Computed values

crystal, functional, remark, decimal logarithm of the compensation charge density in cm⁻³
"WS2 containing 10^20.56 Nb atoms/cm³, grown at 650 °C and anion richness 0.8 (0 = anion-poor, 1 = anion-rich)", VASP (PBEsol with hybrid band edges), an upper limit, 12